Simulation summary

Q: What does r²SCAN+SOC give for La4InGa2 (space group R-3m, no. 166)?
A: The density of states within about 0.2 eV of the Fermi energy is 0.990 states/eV per atom.

Q: What does HISS give for the (11-20) surface of CaYCu2Ge2 (space group P-3m1) (8.4 Å film)?
A: The density of states within about 0.2 eV of the Fermi energy is 0.351 states/eV per atom.

Q: What does DFT (r2SCAN) give for a (111)-oriented NbW surface (space group Fd-3m, no. 227) (thickness t = 7.4 Å)?
A: The density of states within about 0.2 eV of the Fermi energy is 1.054 states/eV per atom.

Task: estimate the DFT (r2SCAN) result for a film with its surfaces parallel to the (101) planes of Sr6Sb3O2 (slab thickness of about 15 Å, indexed in the ordered cell, O atoms nearest the surface replaced with C).
Answer: density of states within about 0.2 eV of the Fermi energy 0.792 states/eV per atom